{"compound": "the first intermediate in the aqueous cleavage of the Zr-O bond of Zr(OSiH3)2(OH)-OSiH3 (a cluster model of a silicate of Zr) by H2O2 (keeping its O-O bond)", "system": "3 further explicit waters, etchant at 1 mol/L, a path on which the metal first binds the new group; at this point: with the bond whole and a new group other than water on the metal", "method": "ωB97M-V/SMD//B3LYP-D4", "Wiberg bond index of the Zr–O bond to the leaving group": 0.82, "IAO partial charge of the central Zr [e]": 1.72, "charge of the departing O atom in the intrinsic atomic orbital basis [e]": -0.93}